| formula | space group | system | functional | remark | root-mean-square displacement of the atoms from their lattice sites [Å] | largest principal strain against the perfect crystal at equal volume (in any cell, uncertain by up to 2 points) [%] |
|---|---|---|---|---|---|---|
| cubic Al3Sc | Pm-3m | Hf randomly substituted for Sc, 48% of Sc sites, equivalent to 12.0 per 100 total lattice sites | PBEsol | - | 0.01 | 0.2 |
| cubic CoSi2 | Fm-3m | Ir randomly substituted for Co, 9% of Co sites, equivalent to 2.9 per 100 total lattice sites | PBEsol | - | 0.07 | 0.4 |
| tetragonal SiZr2 | I4/mcm | site-exchange disorder, S_LRO = 0.74, versus 1 for the ordered crystal and 0 for random site occupancy | PBEsol | - | 0.30 | 0.7 |
| cubic CTa | Fm-3m | F randomly substituted for C, 24% of C sites, equivalent to 12.0 per 100 total lattice sites | PBEsol | the lattice partly rebuilt itself on relaxing | 0.51 | 1.2 |
| cubic Al | Fm-3m | Hf randomly substituted for Al, N_defects/N_sites = 2.9/100 | PBEsol | - | 0.03 | 0.5 |
| HfN | Fm-3m | randomly placed Ru atoms on Hf sites, 12.0 per 100 lattice sites, or 24% of the Hf sites | PBEsol | not fully relaxed | 0.21 | 1.6 |
| orthorhombic Si2Ti | Fddd | Sn randomly substituted for Si, 18% of Si sites, equivalent to 11.9 per 100 total lattice sites | PBEsol | - | 0.12 | 0.5 |
| cubic AlNi | Pm-3m | Re randomly substituted for Ni, 24% of Ni sites, equivalent to 11.8 per 100 total lattice sites | PBEsol | - | 0.09 | 0.4 |
| Mo | Im-3m | randomly placed Sn atoms on Mo sites, 6.0 per 100 lattice sites | PBEsol | - | 0.06 | 0.2 |
| cubic NTi | Fm-3m | F randomly substituted for N, 24% of N sites, equivalent to 12.0 per 100 total lattice sites | PBEsol | - | 0.27 | 0.9 |
| NiSi | Pnma | randomly placed S atoms on Si sites, 12.0 per 100 lattice sites, or 24% of the Si sites | PBEsol | - | 0.12 | 2.7 |
| Rh | Fm-3m | randomly placed Zr atoms on Rh sites, 12.0 per 100 lattice sites | PBEsol | - | 0.09 | 0.2 |
| Ta | Im-3m | randomly placed Hf atoms on Ta sites, 12.0 per 100 lattice sites | PBEsol | - | 0.06 | 0.4 |
| cubic W | Im-3m | Cl randomly substituted for W, N_defects/N_sites = 6.0/100 | PBEsol | many defects may have changed form on relaxing | 0.16 | 0.1 |